DFT results

r2SCAN predicts that the H$_{i}^{0}$ defect in GeSi$_{2}$ [I4$_{1}$/amd, #141] (supercell of 30 atoms) has a calculated max. energy gap near E$_{F}$ of 0.548 eV and a calculated HOMO-LUMO gap of 0.000 eV.

HISS predicts that a (010)-oriented AgAu$_{4}$Pt surface [Cmc2$_{1}$, #36] (slab thickness = 14.8 Å) has a density of electronic states g(E) within roughly 0.2 eV on either side of the Fermi level of 0.275 states/eV per atom.

MACE-MPA-0 (machine-learned potential) predicts that the Ni$_{Co}$ defect in PdCoP [P4/nmm, #129] (sublattice concentration 1/8) has a substitution energy of 0.26 eV.

HSE06 gives the (100) surface of HfPtPdCu [I-4m2] (4.0 Å film) an electron work function of 4.45 eV.

HSE12s predicts that the V$_{O}^{0}$ defect (6-fold site) in Ti$_{4}$BaO$_{6}$ [P4/mmm, #123] (supercell of 33 atoms) has a density of electronic states g(E) within roughly 0.4 eV on either side of the Fermi level of 0.339 states/eV per atom.

PET-OMat-S (machine-learned potential) gives a (110)-oriented AlCu$_{4}$ surface [I4/m, #87] (slab thickness = 12.2 Å) a surface formation energy of 1.72 J m-2.

LDA predicts that a (100)-oriented Ni$_{2}$MoSi$_{2}$ surface [P4/mbm, #127] (slab thickness = 16.8 Å) (remark: doubtful: it includes the strain energy of another functional's geometry) has a surface formation energy of 2.68 J m-2.

mBEEF gives W substituting for Cr in CrPd2Au [P4/mmm] (1 in 8) (remark: doubtful: it includes the strain energy of another functional's geometry) a substitution energy of 0.50 eV.

N12 predicts that a (110)-oriented IrNbMg$_{2}$ surface [F$\bar{4}$3m, #216] (slab thickness = 18.0 Å) has an electron work function of 3.63 eV.

r2SCAN gives a (110)-oriented AlNiS$_{2}$ surface [I$\bar{4}$2d, #122] (slab thickness = 7.3 Å) a conduction band minimum below the vacuum level of 4.88 eV.

PBEsol gives PtCaAs [P$\bar{6}$m2, #187] an E$_{form}$ of -0.98 eV atom⁻¹.

HSE06 gives a (010)-oriented Ga$_{2}$InScN$_{4}$ surface [C2/m, #12] (slab thickness = 7.8 Å) a calculated band gap of 0.52 eV.

PBEsol predicts that a neutral Sn-on-Se antisite in a sheet of Pd5SnSe2 (32-atom cell, from the pure elements) has an E$_{form}$ of 0.24 eV.

PBEsol gives Hf substituting for In (7-fold site) in Pd3In7 [Im-3m] (1 in 28) a substitution energy of 0.58 eV.

r2SCAN gives the Mn$_{Cu}$ defect in Cu$_{2}$YCa$_{2}$ [P4/mbm, #127] (sublattice concentration 1/12) (remark: doubtful) a total magnetic moment per cell of 3.869 μB.

PBEsol gives the (110) surface of Zr3Ti2Ag [P4/mmm] (6.5 Å film) (remark: doubtful) a density of electronic states g(E) within roughly 0.2 eV on either side of the Fermi level of 1.482 states/eV per atom.

LDA gives a sheet of PtVMoSe6 [Cm] (2 layers) an electron work function of 5.67 eV.

vdW-DF2 gives the V$_{S}^{0}$ defect (site 1 of 3) in PtTiS$_{3}$Se [Cm, #8] (36 atoms per supercell, pure elements as reference) (remark: doubtful: it includes the strain energy of another functional's geometry) an E$_{form}$ of 1.15 eV.

PET-MAD-S 1.6 (machine-learned potential) predicts that Sc substituting for Pt (next to 3 Pt and 3 Te) in mitrofanovite Pt3Te4 [R-3m] (1 in 12) has a substitution energy of -1.36 eV.

r2SCAN+D3(BJ) gives the Cd$_{Ir}$ defect (12-fold site) in Ir$_{3}$Si [I4/mcm, #140] (16.7% Cd-doped) a density of electronic states g(E) within roughly 0.4 eV on either side of the Fermi level of 0.461 states/eV per atom.

r2SCAN+D3(BJ)-ATM predicts that Bi substituting for Nb in wolframite-type ScNbO4 [P2/c] (1 in 4) has a substitution energy of 7.34 eV.

HSE06 gives the Ag$_{Au}$ defect in Au$_{2}$YBa [P4/mmm, #123] (sublattice concentration 1/16) a density of electronic states g(E) within roughly 0.4 eV on either side of the Fermi level of 0.671 states/eV per atom.

PBEsol predicts that a (100)-oriented FeRuSi surface [Cmcm, #63] (slab thickness = 3.8 Å) has a degree of spin polarisation around E$_{F}$ of 0.54 % and a max. atomic spin moment m$_{s}$ of 1.893 μB.

HSE06 gives Zr3Sn [Cmcm] a calculated band gap of 0.00 eV. In experiments on Zr3Sn (A15, Pm-3n), the band gap is 0 eV (a metal, no gap).

r2SCAN+D3(BJ) gives Hf3ZrS2Se6 [P1] a cell length a of 6.149 angstrom, a b-axis length of 7.457 angstrom and a c lattice constant of 7.458 angstrom.

vdW-DF2 predicts that Na substituting for Sr in SrCa2Pt9 [R-3m] (1 in 4) has a density of electronic states g(E) within roughly 0.4 eV on either side of the Fermi level of 0.571 states/eV per atom.

TASK predicts that a nanosheet of Sn$_{2}$S$_{3}$Se [C2/m, #12] (layer number N = 1) has a conduction band minimum below the vacuum level of 4.85 eV.

HSE06 predicts that the V$_{Zn}^{0}$ defect (site 2 of 3) in Zn$_{6}$Se$_{5}$Te [P31m, #157] (36 atoms per supercell, pure elements as reference) (remark: doubtful: it includes the strain energy of another functional's geometry) has an E$_{form}$ of 4.27 eV.

HSE06 gives InMnGaF6 [P312] a calculated band gap of 4.53 eV.

r2SCAN predicts that Pb$_{4}$Al$_{4}$PdNi$_{3}$ [P$\bar{4}$3m, #215] has a cell volume per atom of 19.1 Å³/atom.

PBEsol gives V_H× in Rb2KTeH [P4/mmm] (40 atoms per supercell) a total magnetic moment per cell of 1 μB and a max. atomic spin moment m$_{s}$ of 0.021 μB.

LDA predicts that the V$_{Sr}^{0}$ defect in Ni$_{2}$SrSb$_{2}$ [P4/nmm, #129] (30 atoms per supercell, pure elements as reference) (remark: doubtful: it includes the strain energy of another functional's geometry) has an E$_{form}$ of 3.80 eV.